First-principles data

With r2SCAN, we obtain for hexagonal Sc4SnB2Se [#187] a density of states within about 0.2 eV of the Fermi energy of 0.621 states/eV per atom.